Calculated properties

[HSE06] WMoVCrC2 [P4mm]: E_form = 0.1 eV atom⁻¹
[PBEsol] CaFe2HfO6 [R3] (remark: not the ground state; doubtful): E_form = -2.3 eV atom⁻¹
[PET-OMat-S (machine-learned potential)] NiCu2Si [I-4m2]: E_form = -0.2 eV atom⁻¹
[HSE06] A15 Mo3Pt [Pm-3n]: E_form = -0.1 eV atom⁻¹